Crystal  System  Theory  Hf–O distance for the bond formed in the reaction, in the product [Å]
m-HfO2(-111) surface with mixed hydroxylation, 2.3 bridging and 2.3 terminal OH per nm²  reaction O-Hf(NMe2)3* + OH → O-Hf(NMe2)2(OH)* + NMe2 (ligand's substitution by a radical; following O-H* + Hf(NMe2)4 → O-Hf(NMe2)3* + HNMe2; the grafted Hf is bonded to two O of the surface), 1.31 nm² cell  r2SCAN+rVV10  2.09